Simulation summary

TiN (space group Fm-3m), (100) cleavage with Hf replacing Ti atoms at the fracture plane, Hf sheet, 2.79 per nm² or 1 per 4 primitive cells of the plane, charge-balanced cell, separation between atomic planes 2.12 Å apart, outermost atoms Ti and N on either side by PBEsol on rescaled r2SCAN geometries (remark: not checked against measurements) → change in work of separation per Hf solute atom vs. the undoped crystal, without surface relaxation -0.43 eV, critical stress σ_c for rigid cleavage, estimated at the r²SCAN peak-stress opening 31.6 GPa, relative change in peak traction compared with the pure crystal, estimated at the r2SCAN peak opening -5.8 %
monoclinic HfO2 (space group P2_1/c), Si incorporated on the Hf sublattice complexed with W incorporated on the Hf sublattice (Si_Hf–W_Hf), spin magnetic moments of 2 and 1 μB in charge states 0 and -1, respectively, metastable in charge state -1 by HISS → mass-weighted lattice relaxation ΔQ between the 0 and -1 charge states 3.32 amu^½ Å, max. atomic displacement, 0/-1 0.18 Å